AlCCr₂ MAX phase (No. 194) by DFT-PBEsol => formation energy per atom -0.2 eV atom⁻¹
Ge₂La₃Ni (No. 62) by PBEsol+DMFT at 600 K with a fixed double counting, paramagnetic => paramagnetic DMFT band gap 0.0 eV, ratio of the DMFT effective mass to the band mass 1.04, Sommerfeld constant per formula unit calculated within DMFT 16.2 mJ/(mol K²), largest DMFT instantaneous on-site magnetic moment (z component) 1.02 Bohr magnetons, largest long-lived local moment along one axis in paramagnetic DMFT 0.05 Bohr magnetons
BiEuO₆Sr₂ (No. 14) by DFT-r2SCAN => bulk modulus 124 GPa
K₂O₃Sn (No. 62) by DFT-r2SCAN => formation energy per atom -1.8 eV atom⁻¹
P4S10 (P-1) by r²SCAN+D4 => bulk modulus 9 GPa
Fe₇Ir (No. 229) by DFT-r2SCAN => formation energy per atom -0.1 eV atom⁻¹
CoIrO4 (Cmmm) by DFT-r2SCAN => maximum atomic magnetic moment μ_max 0.20 Bohr magnetons, magnetization 0.00 T, unsigned degree of spin polarisation at E_F 0.00 %, energy of the lowest non-ferromagnetic order relative to the ferromagnetic state -4 meV per magnetic atom
LiAl(PO4)(OH) (P-1) by DFT-r2SCAN => formation energy per atom -2.6 eV atom⁻¹
Mn₂NiP₂V (No. 26) by DFT-r2SCAN => atomic volume 12 Å3/atom
2H delafossite CuO₂Y by derived from the RPA on the volume (on r²SCAN's orbitals) => density calculated in the random-phase approximation 4.983 g/cc
calcite-type CO₃Sr by derived from diffusion Monte Carlo on cohesion (with LDA's fixed nodes) and from the RPA on formation and cohesion (on r²SCAN's orbitals) => cohesive energy missed by the RPA 0.34 eV atom⁻¹
BiCa₂F (No. 14) by derived from G₀W₀@HSE06 => G0W0 correction to the HSE06 band gap 0.39 eV